Computed values

Crystal  Symmetry  Theory  ΔEf [eV atom⁻¹]  experiment
YLiCl4  I41/a, #88  r2SCAN+D4  -2.49  -
ZnHf2N  Cmcm, #63  DFT-r2SCAN  -1.09  -
NbBiHTe  R3m, #160  DFT-r2SCAN  -0.26  -
Zn2SrO3  Immm, #71  DFT-r2SCAN  -2.06  -
double perovskite ZnSr2TeO6  I4/m, #87  DFT-r2SCAN  -2.23  -
MgC2O4 (magnesium oxalate)  P21/c, #14  DFT-HSE06  -1.70  MgC2O4 (phase not stated): formation enthalpy = -1269 kJ/mol (298 K)
SiS4  I41/amd  r2SCAN+rVV10  -0.28  -
TlCuAc  P-6m2, #187  DFT-PBE  -0.22  -
CdLiBS3  P-6, #174  DFT-r2SCAN  -0.84  -
BaCuSi2O6 (Han purple)  Pmmm, #47  DFT-r2SCAN  -2.12  -
Al2Tc3Re3Th4  P-6m2, #187  DFT-r2SCAN  -0.25  -
Bi2ReZr3Hf3  P-62m, #189  DFT-r2SCAN  -0.33  -
PClO3  P21, #4  r2SCAN+rVV10  -1.43  -
PdTl2Po2  Pbam  r2SCAN+rVV10  -0.25  -
Au2Sr  P6/mmm, #191  DFT-PBEsol  -0.67  -
LiPt2Zn  P4/mmm  DFT-r2SCAN  -0.63  -
BeMgSe2  I-42d, #122  r2SCAN+rVV10  -1.16  -
TlNaK  Cmcm, #63  DFT-r2SCAN  -0.08  -
chalcopyrite magnesium silicon arsenide  I-42d, #122  r2SCAN+rVV10  -0.41  -
ZrScN2  P4/mmm, #123  DFT-r2SCAN  -2.10  -
InMg4KAs4  I-4m2, #119  DFT-r2SCAN  -0.65  -
Hg7K2  P-3m1, #164  DFT-r2SCAN  -0.25  -
Cs2Sn2IBr5  P4/mbm  r2SCAN+rVV10  -1.30  -
Fe2MnP  Fm-3m, #225  DFT-r2SCAN  -0.10  -